First-principles data

FeCoB2 in I-4m2, -2.25% biaxial strain in the (001) plane
functional: SCAN
DOS near EF (about ±0.2 eV): 0.330 states/eV per atom
degree of spin polarisation around EF: -27.28 %
largest single-site spin moment (m_max): 1.923 μ_B

TiWN2 in P-6m2
functional: PBE
DOS near EF (about ±0.2 eV): 0.218 states/eV per atom
avg. Fermi velocity vF: 2.362 10⁵ m/s

ordered Sn0.5Si0.5C in Pmm2
functional: rev-vdW-DF2
DOS near EF (about ±0.2 eV): 0.341 states/eV per atom
avg. Fermi velocity vF: 6.921 10⁵ m/s

NaGe2 in P-3m1
functional: TPSS
DOS near EF (about ±0.2 eV): 0.445 states/eV per atom
avg. Fermi velocity vF: 5.106 10⁵ m/s

PbSn in F222, +1% biaxial strain in the (100) plane, other dimensions held
functional: PBEsol
DOS near EF (about ±0.2 eV): 0.553 states/eV per atom
E_strain: 2.018 meV/atom
avg. in-plane stress (+ = tension): 1.147 GPa

ordered Zr0.2Hf0.8N in I4/mmm
functional: LDA
DOS near EF (about ±0.2 eV): 0.300 states/eV per atom

Cu2Sb in P4/nmm, +1.5% biaxial strain in the (001) plane, other dimensions held
functional: r2SCAN
DOS near EF (about ±0.2 eV): 0.287 states/eV per atom
E_strain: 4.698 meV/atom
avg. in-plane stress (+ = tension): 2.945 GPa

Lu in P6_3/mmc, at 2 GPa
functional: vdW-DF2
DOS near EF (about ±0.2 eV): 1.726 states/eV per atom

LuLaTe6, ultrathin sheet, -1.5% biaxial strain in its plane
functional: PBEsol
DOS near EF (about ±0.2 eV): 0.225 states/eV per atom

Ti2InN MAX phase, -0.75% uniaxial strain along [11-20]
functional: PBEsol
DOS near EF (about ±0.2 eV): 0.543 states/eV per atom
E_strain: 0.527 meV/atom
applied uniaxial stress (σ > 0 for tension): -1.649 GPa

HfNbTe4, sheet
functional: PBEsol+SOC
DOS near EF (about ±0.2 eV): 0.570 states/eV per atom

MgGeSn2N4 in I-4
functional: r2SCAN
DOS near EF (about ±0.2 eV): 0.102 states/eV per atom